Compound & System & Method & Remark & Ni–Si stretching force constant for the 3 nearest Si neighbors [eV/Å²] & k_stretch(Ni–Si) for the 4th–6th nearest Si [eV/Å²] & k_stretch(Ni–Si) for the 7th nearest Si [eV/Å²] \\
\hline
diamond cubic silicon & interstitial Ni, charge-neutral & DFT (PBEsol) & rough, as an atom is too loosely held to be harmonic & 4.3 & 2.9 & -0.1 \\